First-principles data

Calculations on the (110) face of Sr2Au2Bi intermetallic (Cmmm) (13.5-Å-thick slab) with DFT (PBEsol) yield a DOS within ~0.2 eV of EF of 0.318 states/eV per atom. With DFT (PBEsol), we obtain for strontium calcium telluride (SrCa2Te3) (Immm) a polycrystalline transverse sound velocity of 2.265 km s⁻¹ and a Debye temperature from elastic wave velocities of 233.6 K. Calculations on a Ta substitutional on Rh (Ta(Rh)) in NbRh intermetallic (P4/mmm) (1/16 substitution) with DFT (r2SCAN) yield a DOS within ~0.4 eV of EF of 0.755 states/eV per atom. Calculations on a neutral Cr vacancy defect (v(Cr)) in copper zinc chromium sulfide (CuZnCr4S8) (I-4m2) (28 atoms per supercell) with hybrid DFT (HSE06) yield a DOS within ~0.4 eV of EF of 0.197 states/eV per atom, a spin polarization near EF of 65.21 %, a total magnetic moment per cell of 16.03 Bohr magnetons and a largest on-site spin moment of 2.959 Bohr magnetons. With DFT (r2SCAN), we obtain for a neutral N vacancy defect (v(N)) (next to 5 Hf and 1 Ti) in hafnium titanium nitride (Hf6TiN7) (R-3) (28 atoms per supercell) a DOS within ~0.4 eV of EF of 0.352 states/eV per atom. With hybrid DFT (HSE06), we obtain for a Pt substitutional on Cu (Pt(Cu)) in CuIn5 intermetallic (I4/mcm) (1/4 substitution) (remark: doubtful: it includes the strain energy of another functional's geometry) a ΔE_sub of -1.80 eV. With optB86b-vdW, we obtain for the (11-20) surface of CuGeAsS (R3m) (9.6 Å film) an EA of 4.83 eV. With rev-vdW-DF2, we obtain for a sheet of copper bromide (CuBr2) (C2/m) (1L nanosheet) a DOS within ~0.2 eV of EF of 0.885 states/eV per atom. With DFT (PBEsol), we obtain for Ba2Fe2OSe2F2(100) (I4/mmm) (6.2-Å-thick slab) an average nearest-neighbor distance of 2.337 angstrom, a slab thickness between the outermost nuclei of 4.558 angstrom and a shortest interatomic distance of 1.885 angstrom. With DFT (LDA), we obtain for the (010) surface of CsHgFCl2 (P21/m) (6.7 Å film) (remark: doubtful: the cells may differ in a second way, such as a distortion that only some of them made, so their differences needn't come from the stated change) an EA of 3.55 eV. Calculations on the (110) face of MgPdAuZn intermetallic (F-43m) (8.8-Å-thick slab) with DFT (r2SCAN) yield a WF of 4.35 eV. With PET-OMat-S (machine-learned potential), we obtain for TiPdAu2 intermetallic (Pmmn) a lowest zone-centre optic mode frequency (negative when imaginary) of 59.74 cm^-1. Calculations on a Cd substitutional on Hg (Cd(Hg)) (site 1 of 2) in mercury zinc telluride (Hg3ZnTe4) (I-42m) (1/12 substitution) with DFT (r2SCAN) yield a ΔE_sub of -0.74 eV. With r2SCAN+D3(BJ), we obtain for a Zn substitutional on Ag (Zn(Ag)) in BaMg2AgIn intermetallic (I4mm) (20% Zn-doped) a DOS within ~0.4 eV of EF of 0.660 states/eV per atom. Calculations on an Er-on-Ir substitution in IrO$_2$ (P4$_2$/mnm) (1 of 8 replaced) with PET-OMat-S (machine-learned potential) yield a ΔE_sub of -6.16 eV. Calculations on HfZrMoO6 (Cm) with DFT (PBEsol) yield a largest on-site spin moment of 1.630 Bohr magnetons and a ΔE_mix vs. C2/m Zr2MoO6 and C2/m Hf2MoO6 of 0.337 meV atom⁻¹. Calculations on the (100) face of W6Mo intermetallic (I4/mmm) (7.9-Å-thick slab) with DFT (PBEsol) (remark: doubtful: this method may have relaxed the cell to another structure than the given one) yield a DOS within ~0.2 eV of EF of 1.190 states/eV per atom. Calculations on a Ga substitutional on Zn (Ga(Zn)) in ZnInPS (R3m) (1/7 substitution) with DFT (PBEsol) yield a total magnetic moment per cell of 0.926 Bohr magnetons and a largest on-site spin moment of 0.197 Bohr magnetons. With hybrid DFT (HSE06), we obtain for a neutral Ca vacancy defect (v(Ca)) in CaY3Ag4 intermetallic (P4/mmm) (supercell size: 32 atoms, reference: pure elements) (remark: doubtful: it includes the strain energy of another functional's geometry) a formation energy E_f of 2.08 eV. Calculations on a Cl substitutional on O (Cl(O)) in spinel Ni2GeO4 (1/32 substitution) with DFT (PBEsol) yield a total magnetic moment per cell of 31 Bohr magnetons and a largest on-site spin moment of 1.557 Bohr magnetons. Calculations on an As substitutional on Se (As(Se)) (site 4 of 6) in a sheet of palladium zirconium tungsten selenide (PdZrWSe6) (1/18 substitution) with hybrid DFT (HSE06) (remark: doubtful) yield a WF of 5.46 eV. With r2SCAN+rVV10, we obtain for a neutral Rh vacancy defect (v(Rh)) (next to 12 Rh) in WRh7 intermetallic (Fm-3m) (32 atoms per supercell) a DOS within ~0.4 eV of EF of 1.045 states/eV per atom. With DD-r2SCANH, we obtain for In4Al2P5Sb (P1) a calculated max. energy gap near EF of 1.525 eV and a calculated highest occupied to lowest unoccupied eigenvalue gap of 1.525 eV. Calculations on Au2Ag7 intermetallic (P-31m) with DFT (PBEsol) yield a DOS within ~0.4 eV of EF of 0.249 states/eV per atom.